First-principles data

| Crystal | Symmetry | Theory | ρ [g cm⁻³] | Average distance from each atom to its closest neighbor [Å] | a-axis lattice constant [Å] | c-axis length [Å] | Mean distance between the gold site and the 12 closest atoms [Å] |
|---|---|---|---|---|---|---|---|
| tetragonal Au2PtIn | I4/mmm | DFT-r2SCAN | 16.58 | 2.820 | 3.988 | 8.865 | 2.927 |